DFT results

formula	space group	system	theory	remark	result
Hf3PtS8	-	sheet	HISS	-	calculated maximum gap around the Fermi energy 2.358 eV; calculated energy gap between occupied and unoccupied states 2.358 eV
CaNiSi3	I4mm	-	LDA	-	electronic density of states near the Fermi level (within about 0.4 eV) 0.286 states/eV per atom
kotoite-type Mn3B2O6	-	substitutional Se impurity at the O site (SeO) (site 1 of 2), 1 in 24	HSE06	not the ground state	lattice parameter a 4.752 Å; lattice parameter b 5.793 Å; unit-cell edge length c 8.771 Å; average distance from the dopant atom to the nearest neighboring atom 1.918 Å; relative change in volume per atom 4.663 %
Pb6Se5Te (010) surface	C2/m, #12	13.1 Å film	revTPSS	-	E_vac − E_VBM 4.67 eV